Computed values

Crystal  Symmetry  Case  Functional  Remark  Result
Ag13 Pd3  Amm2, No. 38  Pt incorporated on the Ag sublattice (site 4 of 7), site fraction 1/26  HSE06  -  DOS within ~0.4 eV of EF 0.211 states/eV per atom
Ir1 Si2 Y2  C2/m, No. 12  Ge incorporated on the Si sublattice (next to 1 Ir, 1 Si and 7 Y), site fraction 1/12  r2SCAN-L  doubtful: the average over energy may be far from the value at the Fermi level itself, and can even change the other way  DOS within ~0.4 eV of EF 0.581 states/eV per atom
W2AlGe3  Amm2  -  TM  -  DOS within ~0.4 eV of EF 0.327 states/eV per atom
Ag2 Ge2 La1 Sr1  P-3m1, No. 164  neutral La interstitial, supercell of 24 atoms  HSE06  -  DOS within ~0.4 eV of EF 0.160 states/eV per atom
Mo2 S3 Se3 Ta1  Cm, No. 8  -  r2SCAN+D3(BJ)  -  DOS within ~0.4 eV of EF 0.305 states/eV per atom; excess enthalpy over a mechanical mixture of Cm TaMo2Se6 and Cm TaMo2S6 2.442 meV/atom
Co1 P1 Sc1  Pnma, No. 62  neutral Sc vacancy defect, supercell of 24 atoms  LDA  -  DOS within ~0.4 eV of EF 0.731 states/eV per atom
La2Co2GeSi  P4mm  As substituting for Ge, 1 in 4  PBEsol  doubtful: the average over energy may be far from the value at the Fermi level itself, and can even change the other way  DOS within ~0.4 eV of EF 0.722 states/eV per atom; degree of spin polarisation around EF 13.92 %
Ga1 La2 Ni4 Si3  P-4m2, No. 115  neutral La antisite on the Ni site (site 3 of 3), supercell of 30 atoms  HSE12s  -  DOS within ~0.4 eV of EF 0.464 states/eV per atom